{"compound": "AgMg2Pd", "space_group": "Cmmm", "system": "Hg_Ag center, +1.2% (110) epitaxial strain, dopant fraction 1/8", "method": "DFT (PBE)", "mean density of states in a window of roughly ±0.4 eV centred on EF [states/eV per atom]": 0.347}
{"compound": "epsilon-TiH2", "space_group": "I4/mmm", "system": "under +1.6% of biaxial strain in the (001) plane", "method": "DFT (PBEsol)", "remark": "doubtful: the average over energy may be far from the value at the Fermi level itself, and can even change the other way", "mean density of states in a window of roughly ±0.4 eV centred on EF [states/eV per atom]": 0.348}
{"compound": "NbSSe3W", "space_group": "P3m1", "system": "neutral W_i center, supercell of 24 atoms", "method": "optB86b-vdW", "remark": "doubtful", "mean density of states in a window of roughly ±0.4 eV centred on EF [states/eV per atom]": 0.343}
{"compound": "Ni", "system": "Zn_Ni center, 1 in every 27 substituted", "method": "DFT (PBEsol)", "mean density of states in a window of roughly ±0.4 eV centred on EF [states/eV per atom]": 1.458, "spin polarization around the Fermi energy [%]": -63.93, "maximum spin magnetic moment on a single atom [Bohr magnetons]": 0.689}
{"compound": "SSeV", "space_group": "P3m1", "system": "Br_Se center (site 3 of 4), with 25% bromine", "method": "LDA (VWN)", "mean density of states in a window of roughly ±0.4 eV centred on EF [states/eV per atom]": 0.632, "total spin magnetic moment of the cell [Bohr magnetons]": 0.000, "maximum spin magnetic moment on a single atom [Bohr magnetons]": 0.000}
{"compound": "CHfNNb", "space_group": "P4/mmm", "system": "P_C center, with 12.5% phosphorus", "method": "DFT (PBE)", "mean density of states in a window of roughly ±0.4 eV centred on EF [states/eV per atom]": 0.350}
{"compound": "InPbTe2", "space_group": "R-3m", "system": "Cl substituting for Te, 12.5% Cl", "method": "DFT-LDA", "mean density of states in a window of roughly ±0.4 eV centred on EF [states/eV per atom]": 0.390}
{"compound": "HfZrS2Te2", "space_group": "Pm", "system": "As substituting for S (site 2 of 4), 25% As", "method": "PBE+D3(BJ)", "mean density of states in a window of roughly ±0.4 eV centred on EF [states/eV per atom]": 0.304}